We ran r2SCAN-L on the neutral v_{Y} defect (site 2 of 2) in rhombohedral MgY2HfO6 (space group R3) (supercell size: 40 atoms) and found that its net spin magnetisation per cell is 3 μ_B and its maximum spin magnetic moment on a single atom is 0.547 μ_B.

We ran r2SCAN on a neutral Si-on-B antisite in YFe2BSi (space group I4mm) (25-atom cell) and found that its density of states within about 0.4 eV of the Fermi energy is 0.503 states/eV per atom, its spin polarization near the Fermi level is 11.88 %, its net spin magnetisation per cell is 20.47 μ_B and its maximum spin magnetic moment on a single atom is 2.201 μ_B.

When the (10-10) surface of Ti2FeAl3 (space group P63/mmc) (13.1 Å film) is calculated with PBEsol, the density of states within about 0.2 eV of the Fermi energy is 1.078 states/eV per atom, the spin polarization near the Fermi level is 4.97 % and the maximum spin magnetic moment on a single atom is 0.327 μ_B.

When a neutral B-on-Fe antisite in FeAl2B2 (space group P4/mbm) (40-atom cell, from the pure elements) is calculated with HSE06 (remark: doubtful: it includes the strain energy of another functional's geometry), the E_form is 1.91 eV.

We ran optPBE-vdW on the neutral v_{As} defect in hexagonal Ti2NAs (space group P63/mmc) (supercell size: 32 atoms) and found that its density of states within about 0.4 eV of the Fermi energy is 0.470 states/eV per atom.

When orthorhombic Co2Ga3Sn (space group Fmm2) is calculated with r2SCAN (remark: doubtful: the cell and its end members may not have kept one structure), the mixing energy relative to CoSn2 and CoGa2 in the I4/mcm structure is 65.16 meV/atom.

When the Se_{As} defect (site 2 of 3) in triclinic In6As5Sb (space group P-1) (1/10 substitution) is calculated with r2SCAN+D3(BJ), the density of states within about 0.4 eV of the Fermi energy is 0.397 states/eV per atom.

When a (110) surface slab of MoRu2Al (~8 Å thick, outermost Ru replaced by Co) is calculated with PBEsol, the net spin moment is 0.13 μB/atom.

We ran PBEsol on the neutral v_{Sb} defect in rhombohedral Ti2SbS (space group R3m) (supercell size: 52 atoms) and found that its density of states within about 0.4 eV of the Fermi energy is 0.676 states/eV per atom.

When monoclinic Ru3Ir8 (space group C2/m) is calculated with HSE06, the density of states within about 0.4 eV of the Fermi energy is 0.721 states/eV per atom.

When hexagonal MnCo3 (11-20) (space group P-6m2) (3.7 Å thick) is calculated with PET-OMat-S (machine-learned potential), the surface energy σ is 2.51 J/m2.

We ran r2SCAN on the neutral Cu_{Ru} defect in rhombohedral Y2Ru3Cu (space group R-3m) (supercell size: 24 atoms) and found that its density of states within about 0.4 eV of the Fermi energy is 0.842 states/eV per atom.

When tetragonal SrMgZnGe2 (100) (space group I-4m2) (10.9 Å thick) is calculated with PET-MAD-S 1.6 (machine-learned potential), the surface energy σ is 1.02 J/m2.

When the (111) surface of Nb (space group Fd-3m) (6.6 Å film) is calculated with PBEsol+DMFT, the largest local d moment surviving at long times in the paramagnet is 0.110 μ_B, the largest instantaneous d-shell magnetic moment is 1.771 μ_B and the quasiparticle mass enhancement is 1.134.

We ran r2SCAN on monoclinic PtPd5 (010) (space group C2/m) (4.1 Å thick) and found that its density of states within about 0.2 eV of the Fermi energy is 2.502 states/eV per atom.

We ran HSE06 on tetragonal Ru4FeIr4 (110) (space group I4/mmm) (11.3 Å thick) (remark: doubtful) and found that its work function is 4.97 eV.

When Pb4SnS2Se3 (space group R-3m) is calculated with r2SCAN, the V/N is 27.9 Å3/atom.

We ran r2SCAN+rVV10 on the Bi_{Sb} defect in rhombohedral Mn2Pd4SnSb (space group R-3m) (1/4 substitution) and found that its ΔE_sub is 0.64 eV.

We ran r2SCAN+rVV10 on the (101) surface of MgY3Ir2 (space group P4/mmm) (9.9 Å film) and found that its density of states within about 0.2 eV of the Fermi energy is 0.745 states/eV per atom.

We ran WC on cubic Zn2Si (space group Fm-3m) and found that its theoretical band gap is 0.00 eV.

We ran SOGGA on the neutral Ca_{i} defect in hexagonal Ca5P3H (space group P63/mcm) (supercell size: 36 atoms, reference: pure elements) (remark: doubtful: it includes the strain energy of another functional's geometry) and found that its E_form is 2.55 eV.

When the Si_{P} defect (next to 1 Al and 3 Ga) in trigonal Ga2AlBP4 (space group P3m1) (1/16 substitution) is calculated with PBEsol, the ΔE_sub is 1.72 eV.

We ran LDA on the neutral v_{O} defect (4-fold site) in rhombohedral In6ReO12 (space group R-3) (supercell size: 38 atoms, reference: pure elements) (remark: doubtful: it includes the strain energy of another functional's geometry) and found that its E_form is 3.75 eV.

We ran vdW-DF-cx on a neutral Mg vacancy (12-fold site) in Ba2Mg17 (space group R-3m) (38-atom cell) and found that its density of states within about 0.4 eV of the Fermi energy is 0.523 states/eV per atom.